Calculated properties

OFR2 gives Na substituting for Al in NiAs-type AlAs [P63/mmc] (6.25% Na) a density of states within about 0.4 eV of the Fermi level of 0.338 states/eV per atom. BEEF-vdW gives LaScCuNi$_{3}$ [P3m1] a density of states within about 0.4 eV of the Fermi level of 0.835 states/eV per atom and an energy of mixing from LaScCu4 and LaScNi4 in the P6/mmm structure of -1.638 meV/atom. BEEF-vdW gives substitutional Mn on the W site ($\mathrm{Mn_{W}}$) (14-fold site) in TaW$_{7}$ [Pm-3] (7.14% Mn substitution) a density of states within about 0.4 eV of the Fermi level of 0.588 states/eV per atom. MS-PBEl predicts that substitutional Sb on the S site ($\mathrm{Sb_{S}}$) in UPS [P4/nmm] (25% Sb substitution) has a density of states within about 0.4 eV of the Fermi level of 1.670 states/eV per atom, a spin polarisation near the Fermi level of 79.34 %, a net spin moment of the cell of 8.209 μB and a largest spin moment on one atom of 2.201 μB.